First-principles data

We ran DFT-HSE06 on O_N at an interfacial N dangling bond with Si2Ga back-bonds in Si3N4 on the polar faces of Al0.25Ga0.75N (interface 1, a-Si3N4 on the metal face of Al0.25Ga0.75N(0001), 1.1 Å into the Si3N4) (remark: one site in one model; shallow levels aren't counted) and found that its stable charge from the valence band maximum to the conduction band minimum of Al0.25Ga0.75N is 0.00 e.